Calculated properties

| formula | symmetry | system | theory | remark | result |
|---|---|---|---|---|---|
| NaCl-type scandium bismuthide(110) surface | - | 8.4 Å thick film | DFT-PBEsol | - | mean distance to the nearest neighbour 2.929 Å; distance between the film's outermost nuclei 6.829 Å; shortest distance between two atoms 2.859 Å |
| YBiO<sub>2</sub>Cl<sub>2</sub> | - | 2D form | DFT-PBEsol | - | mean distance to the nearest neighbour 2.501 Å; height between the outermost atoms 5.260 Å; lattice constant a 5.357 Å; lattice constant b 5.363 Å; mean distance from Bi to its 4 nearest neighbours 2.268 Å; mean distance from Y to its 4 nearest neighbours 2.230 Å |
| VCoAg(100) surface | Imm2 | 4.4 Å thick film | DFT-PBE | doubtful | mean distance to the nearest neighbour 2.388 Å; distance between the film's outermost nuclei 3.739 Å; shortest distance between two atoms 2.160 Å |
| TiBrCl(100) surface | P4/nmm | 6.9 Å thick film | DFT-PBE | - | mean distance to the nearest neighbour 2.618 Å; distance between the film's outermost nuclei 5.412 Å; shortest distance between two atoms 2.509 Å |
| In<sub>4</sub>TeSe<sub>2</sub>S | Cm | 2D form, thickness of 2 layers | r2SCAN+D3(BJ) | - | mean distance to the nearest neighbour 2.629 Å; height between the outermost atoms 14.12 Å; mean spacing of the layers 8.581 Å |
| ordered Sc<sub>0.5</sub>In<sub>0.5</sub>N(110) surface | P4/mmm | 9.1 Å thick film | DFT-r2SCAN | - | mean distance to the nearest neighbour 2.232 Å; distance between the film's outermost nuclei 6.963 Å; shortest distance between two atoms 2.166 Å |
| BiP | R3m | (11-20) surface, 12.2 Å film | DFT-PBEsol | - | mean distance to the nearest neighbour 2.678 Å; distance between the film's outermost nuclei 10.16 Å; shortest distance between two atoms 2.642 Å |
| ordered PdGe<sub>0.5</sub>Si<sub>0.5</sub>(100) surface | Pmma | 4.9 Å thick film | DFT-PBE | - | mean distance to the nearest neighbour 2.494 Å; distance between the film's outermost nuclei 2.576 Å; shortest distance between two atoms 2.459 Å |
| ordered W<sub>0.5</sub>Mo<sub>0.5</sub>N(10-10) surface | P-3m1 | 9.8 Å thick film | DFT-PBEsol | - | mean distance to the nearest neighbour 2.109 Å; distance between the film's outermost nuclei 8.611 Å; shortest distance between two atoms 2.082 Å |
| ordered Ba<sub>0.5</sub>Sr<sub>0.5</sub>O(110) surface | P4/mmm | 8.2 Å thick film | DFT-PBE | - | mean distance to the nearest neighbour 2.602 Å; distance between the film's outermost nuclei 5.609 Å; shortest distance between two atoms 2.494 Å |
| RhCo | P-6m2 | (11-20) surface, 7.9 Å film | DFT-PBEsol | - | mean distance to the nearest neighbour 2.451 Å; distance between the film's outermost nuclei 6.551 Å; shortest distance between two atoms 2.383 Å |
| VB | Fm-3m | (110) surface, 9.1 Å film | DFT-PBE | - | mean distance to the nearest neighbour 2.105 Å; distance between the film's outermost nuclei 7.701 Å; shortest distance between two atoms 2.040 Å |